[r2SCAN on HSE06 geometries] magnesium monoxide (Fm-3m, No. 225), Ga_{Mg}-H_{i} associate, charge +1, spin 1/2, about C4v symmetry, nucleus: Mg with 6 O at 2.08 to 2.12 Å, 4.46 Å from the atom with the most spin, mean of 4 alike (remark: this charge is never the stable one): e²qQ/h for ²⁵Mg = -1.09 MHz, spin density integrated over the atom's Voronoi cell = 0.007 electrons